RhSi (space group P213) was studied in r2SCAN + defect scattering theory (remark: not checked against measurements; only the initial slope, as a whole at.% may add far less; may not be converged with the cell's size), where its Δρ0 per at.% excess Rh, Si-vacancy-compensated, dilute limit equals 1140 micro-ohm cm.